{"formula": "Li/1T-HfSe2 monolayer with one upper-face Se monovacancy (one Li atom, no substrate)", "xc": "r2SCAN+rVV10", "remark": "this method missed its lab check; a site away from the opening is lower", "adsorption energy at the most stable site, relative to the isolated atom (positive = bound) [eV]": 2.44, "energy relative to bulk Li at its deepest site [eV]": -0.82, "energy change from an adatom on the pristine sheet to the most stable site [eV]": 0.25}
{"formula": "lone Ta adatom on a suspended 1H-MoS2 sheet, one layer thick, with a 21.8° tilt boundary of pentagons and heptagons with Mo-Mo bonds", "xc": "HSE06+rVV10 on r2SCAN+rVV10 geometries", "remark": "the same calculation in r2SCAN+rVV10 missed its lab check", "adsorption energy at the most stable site, relative to the isolated atom (positive = bound) [eV]": 8.37, "energy of the transition state for crossing the sheet, with the free atom as zero [eV]": -7.13, "energy change from an adatom on the pristine sheet to the most stable site [eV]": -5.44, "saddle-point energy for permeation through the sheet, relative to an adatom on the pristine sheet [eV]": -4.20}